First-principles data

[GFN1-xTB (tight binding)] Ga5P4As [Imm2]: θD^el = 357.6 K
[optB88-vdW] WMo3V6 [Amm2]: computed energy band gap = 0.00 eV